Task: estimate the r²SCAN result for a Si_Hf-Si_Hf pair in monoclinic HfO₂ in P2₁/c, No. 14 (net spin 1 μB at charge +1 and 0 μB at charge 0).
Answer: mass-weighted atomic displacement between the relaxed +1 and 0 charge states 3.12 amu^½ Å and maximum atomic displacement between charge states +1 and 0 0.20 Å

Task: estimate the r²SCAN result for N_O in Si₂N₂O in Cmc2₁, No. 36 (net spin 2 μB at charge +1 and 1 μB at charge 0, in a metastable form at charge 0) (remark: one charge would lose its carrier to a band).
Answer: mass-weighted atomic displacement between the relaxed +1 and 0 charge states 1.54 amu^½ Å and maximum atomic displacement between charge states +1 and 0 0.31 Å

Q: What does r²SCAN give for Co_Al in w-AlN (net spin 3 μB at charge -1 and 2 μB at charge -2)?
A: The mass-weighted atomic displacement between the relaxed -1 and -2 charge states is 1.30 amu^½ Å and the maximum atomic displacement between charge states -1 and -2 is 0.13 Å.

Task: estimate the HSE06+D3(BJ) result for an O vacancy near the interface of amorphous SiO₂ on single-layer MoS₂ (7.3 Å into the amorphous SiO2 from interface 2, at a site bonded to 2 Si) (remark: one site in one model; a metastable level; not converged with the cell's size; this method missed its lab check; includes rebonding).
Answer: ΔQ between the relaxed geometries of charge states +2 and +1 28.7 amu^½ Å

Task: estimate the HSE06 result for a V_Zn-Sn_Ga pair in indium gallium zinc oxide (InGaZnO₄) in P2/m, No. 10 (with its cations ordered, net spin 1 μB at charge 0 and 0 μB at charge -1) (remark: one charge is never the lowest (negative U)).
Answer: mass-weighted atomic displacement between the relaxed 0 and -1 charge states 2.62 amu^½ Å and maximum atomic displacement between charge states 0 and -1 0.12 Å

Q: What does r²SCAN give for V_N in BN in F-43m, No. 216 (net spin 0 μB at charge +3 and 1 μB at charge +2) (remark: one charge would lose its carrier to a band)?
A: The mass-weighted atomic displacement between the relaxed +3 and +2 charge states is 0.86 amu^½ Å and the maximum atomic displacement between charge states +3 and +2 is 0.12 Å.

Q: What does DD-r2SCAN give for a V_In-Sn_In pair in c-In₂O₃ (on the In site with 6 O neighbours at a mean 2.18 Å and the In site with 6 O neighbours at a mean 2.19 Å, net spin 1 μB at charge -1 and 0 μB at charge -2, in a metastable form at charge -2) (remark: one charge is never the lowest (negative U))?
A: The mass-weighted atomic displacement between the relaxed -1 and -2 charge states is 2.67 amu^½ Å and the maximum atomic displacement between charge states -1 and -2 is 0.12 Å.

Q: What does HISS give for a V_Ga-S_As pair in ZB GaAs (net spin 2 μB at charge 0 and 1 μB at charge -1) (remark: the spin is unsure)?
A: The mass-weighted atomic displacement between the relaxed 0 and -1 charge states is 4.19 amu^½ Å and the maximum atomic displacement between charge states 0 and -1 is 0.35 Å.

Task: estimate the HSE06 result for O_i point defect near the interface of a-HfO₂ on a-In₃GaZn₂O₈ (5.4 Å into the amorphous In3GaZn2O8 from interface 2, bonded to 2 O at charge +2, bonded to 2 In + 1 Zn at charge -2) (remark: one site in one model; a metastable level; the glass itself may hold the carrier; includes a wider rearrangement of the stack; the defect moves or rebonds away from this site; not converged with the cell's size; its depth differs with its charge; this method missed its lab check; includes rebonding).
Answer: ΔQ between the relaxed geometries of charge states 0 and -1 21.8 amu^½ Å

Task: estimate the DD-r2SCAN result for a V_N-Zn_Ga pair in alpha-GaN (net spin 1 μB at charge +1 and 0 μB at charge 0) (remark: one charge is never the lowest (negative U)).
Answer: mass-weighted atomic displacement between the relaxed +1 and 0 charge states 3.65 amu^½ Å and maximum atomic displacement between charge states +1 and 0 0.26 Å

Q: What does r²SCAN give for a Hᵢ-Cl_C pair in 4H-SiC (on the hexagonal site of C, net spin 0 μB at charge 0 and 1 μB at charge -1) (remark: depends on the cell's size)?
A: The mass-weighted atomic displacement between the relaxed 0 and -1 charge states is 1.45 amu^½ Å and the maximum atomic displacement between charge states 0 and -1 is 0.25 Å.

Q: What does DD-r2SCAN give for Al on Zr's site next to interstitial H in HfZrO4 in Pc (net spin 1 μB at charge -1 and 0 μB at charge -2, in a metastable form at charge -2) (remark: one charge is never the lowest (negative U))?
A: The mass-weighted atomic displacement between the relaxed -1 and -2 charge states is 2.68 amu^½ Å and the maximum atomic displacement between charge states -1 and -2 is 0.16 Å.